At the r²SCAN+U level, ErCrO4 (space group I4122) shows a bulk-to-shear modulus ratio of 2.71, a speed of sound (longitudinal) of 6.01 km s⁻¹, a transverse wave speed cT of 2.99 km s⁻¹, a Debye sound velocity vD of 3.36 km s⁻¹, a T_Debye of 427 K and a κ_min of 1.2 W m⁻¹ K⁻¹.